Simulation summary

| formula | symmetry | system | functional | remark | energy of substitution [eV] |
|---|---|---|---|---|---|
| In₈PAs₃Sb₄ | Cm, monoclinic | Te incorporated on the Sb sublattice (site 2 of 4), 1 in every 12 substituted | r2SCAN+D3(BJ) | doubtful: it includes the strain energy of another functional's geometry | -0.1 |
| Th3As4 | I-43d | Y substituting for Th, 1 in 12 | GGA-PBEsol | - | 0.3 |
| TaMo₄Se₁₀ | P1, triclinic | Sb incorporated on the Mo sublattice (site 3 of 4), 1 in every 8 substituted | GGA-PBEsol | doubtful: it includes the strain energy of another functional's geometry | 3.5 |
| Ba₂Pd₄CuSn₃ | P4̄m2, tetragonal | Cs incorporated on the Ba sublattice, 1 in every 8 substituted | r²SCAN | - | 2.5 |
| InAl₃P₄ | Pm, monoclinic | Zn incorporated on the Al sublattice (site 2 of 3), 1 in every 12 substituted | HSE06 | doubtful: it includes the strain energy of another functional's geometry | 2.0 |
| A15 Nb₃In | - | Hf incorporated on the In sublattice, 1 in every 8 substituted | r²SCAN | - | -0.1 |
| NiAs-type aluminum phosphide | P6₃/mmc, hexagonal | Se incorporated on the P sublattice, 1 in every 18 substituted | HSE06 | doubtful: it includes the strain energy of another functional's geometry | -1.0 |
| RuAl₂ | I4/mmm, tetragonal | Sb incorporated on the Al sublattice, 1 in every 32 substituted | GGA-PBEsol | - | 1.9 |
| HfCoAl | P31m, trigonal | Zn incorporated on the Co sublattice (9-fold site), 1 in every 9 substituted | r²SCAN | - | 0.1 |
| TaMoN | P4/nmm, tetragonal | Zr incorporated on the Ta sublattice, 1 in every 8 substituted | rMS-RPBEl | doubtful: it includes the strain energy of another functional's geometry | -1.3 |
| half-Heusler ErNiSb | F4̄3m, cubic | Si incorporated on the Sb sublattice, 1 in every 8 substituted | HSE06 | doubtful: it includes the strain energy of another functional's geometry | 1.4 |
| stannite Ag₂CdSnS₄ | - | P incorporated on the S sublattice, 1 in every 16 substituted | GGA-PBEsol | - | 1.3 |
| SrAuCuGe₂ | I4̄m2, tetragonal | Al incorporated on the Ge sublattice, 1 in every 10 substituted | GGA-PBEsol | - | 0.1 |
| FeAl₂B₂ | P4/mbm, tetragonal | Ge incorporated on the Al sublattice, 1 in every 16 substituted | MACE-MPA-0 (machine-learned potential) | - | 1.9 |
| Cd2Zn3SSe4 | R3m | Mg substituting for Cd (next to 3 S and 1 Se), 1 in 8 | SOGGA | - | -1.4 |
| Y₃AlC | Pm3̄m, cubic | Hg incorporated on the Al sublattice, 1 in every 8 substituted | optB86b-vdW | doubtful: it includes the strain energy of another functional's geometry | 0.1 |